Simulation summary

At the r2SCAN with HSE06 band edges level, an interstitial oxygen atom (O$_\text{i}$) in InAl$_3$As$_4$ (P-43m) (atomically ordered alloy, growth limit most favourable to defect formation, oxygen chemical potential of -4.68 eV measured from the element) (remark: a lower state may be missing; not checked against measurements) shows a formation energy with Fermi level at valence band top (charge +2) of 3.21 eV, a formation energy with Fermi level at valence band top (charge 0) of 3.15 eV, a formation energy with Fermi level at valence band top (charge -2) of 4.97 eV and a formation energy with Fermi level in mid gap of 2.82 eV.
At the binary-encounter-Bethe (BEB) theory on Hartree-Fock orbitals with an ωB97M-V threshold level, gaseous CrCp(CO)2(NO) (name: dicarbonyl(cyclopentadienyl)(nitrosyl)chromium) (remark: not checked against measurements; its ionization threshold is unsure) shows a total electron-impact ionization cross section at 8 eV of 0.0535 Å², a total electron-impact ionization cross section at 10 eV of 0.441 Å², a total electron-impact ionization cross section at 12 eV of 1.45 Å², a total electron-impact ionization cross section at 15 eV of 2.87 Å², a total electron-impact ionization cross section at 20 eV of 6.21 Å² and a total electron-impact ionization cross section at 30 eV of 12.7 Å².
According to PBEsol, random substitution of tungsten by rhenium in tungsten (Im-3m) (6.0 for every 100 atomic sites of the perfect crystal) has a root-mean-square displacement of the atoms from their lattice sites of 0.01 Å and a largest principal strain against the perfect crystal at equal volume (in any cell, uncertain by up to 2 points) of 0.2 %.
According to r2SCAN, N at the O site near the SiO$_2$-on-Al$_{0.25}$Ga$_{0.75}$N polar-face interfaces (interface 2 between Al$_{0.25}$Ga$_{0.75}$N (N face, (000-1)) and amorphous SiO$_2$, 5.5 Å into the SiO$_2$, 2 Si nearest neighbours) (remark: one site in one model; shallow levels aren't counted; its depth differs with its charge) has a stable charge with the Fermi level at the VBM of Al0.25Ga0.75N of 2 e and a stable charge with the Fermi level at the CBM of Al0.25Ga0.75N of -1 e.
At the LAK on r2SCAN geometries level, an In atom (bonded to 7 O; 3.94 Å from the defect) at an O vacancy holding one H (charge +1; as H on metal; the missing O was bonded to 4 In; nearest metals In at 2.0 Å, In at 2.2 Å, In at 2.3 Å, In at 2.6 Å and In at 3.6 Å) in amorphous In-Ga oxide (In:Ga = 2:1) (remark: such values missed their lab check, which had only other elements; a learned potential made the glass; the sign means little, as η is near 1) shows a quadrupole coupling C_Q of ¹¹⁵In of -285 MHz.
At the r2SCAN+rVV10 level, 2-atom Mg nucleus on a Ru(0001) substrate (best structure from the search, no reaction with the substrate) (remark: this method missed its lab check; the program warned about an electronic state) shows a binding energy per atom against isolated adatoms (positive if bound) of -0.06 eV and an energy to detach one atom as an isolated adatom of -0.11 eV.
At the r2SCAN level, one impact of a neutral 25 eV Ne atom on adsorbate-free buckled-dimer Si(100)-p(2×2) surface (perpendicular incidence, nominal impact point 0.1 Å from the topmost Si, incidence axis 0.10 Å from Si in the top layer and 1.82 Å from Si 1.4 Å below that layer, T$_s$ = 0 K, evaluated at the projectile's force maximum) (remark: not checked against measurements; one trajectory, not a mean) shows a potential energy (relative to the slab at rest and the projectile far away) of 13.98 eV.
At the LC-ωPBE-D3(BJ)/SMD//B3LYP-D4 level, Si–N bond rupture upon HF attack on the silicon nitride model compound SiF$_3$-N(SiH$_3$)$_2$ in aqueous media (with 1 more explicit water and 1 M etchant, adduct-forming associative path) (remark: this method missed its lab check) shows a Gibbs energy of the third intermediate relative to the separated reactants (adduct, 25 °C) of -13.8 kJ/mol and a Gibbs energy of the product complex relative to the separated reactants (25 °C) of -30.6 kJ/mol.